DFT results

r2SCAN meta-GGA run on Ni6SnSb (P-6m2) finished: shear modulus = 73 GPa, Young's modulus = 194 GPa
HSE06 hybrid DFT run on K2SiP2 (Ibam) finished: formation energy = -0.55 eV per atom
r2SCAN+rVV10 run on AuIn11Si12Se36 (C2) finished: magnetic moment = 0.00 μB per atom
r2SCAN meta-GGA run on Ta5Cr2C5 (I4/mmm) finished: magnetic moment = 0.00 μB per atom
r2SCAN meta-GGA run on MgB (R-3m) finished: formation energy = -0.13 eV per atom
r2SCAN meta-GGA run on Y6Al3O (Cmc2_1) finished: theoretical band gap = 0.00 eV
r2SCAN meta-GGA run on Ta3VP4 (Pmm2) finished: density = 9.84 g/cm³, energy above competing phases = 26 meV/atom, cohesive energy = 6.23 eV/atom, states at Fermi level = 0.06 per eV per atom
r2SCAN meta-GGA run on MoReC (P6_3mc) finished: density = 13.68 g/cm³, energy above competing phases = 122 meV/atom, cohesive energy = 6.92 eV/atom, states at Fermi level = 0.73 per eV per atom
r2SCAN meta-GGA run on Li4CaO(001) surface (I4/mmm) finished: adsorption energy of whole NH3 in r2SCAN = -0.51 eV
r2SCAN meta-GGA run on CoFe3N4 (P-43m) finished: theoretical band gap = 0.00 eV
r2SCAN+rVV10 run on Bi2CdS4 (Fd-3m) finished: volume = 26.6 Å³ per atom
r2SCAN meta-GGA run on RhPt5Ge2 (P-1), species: O2 finished: energy given off on taking up O2 = 4.17 eV per molecule, mass that the first step takes up as O2 = 2.6 %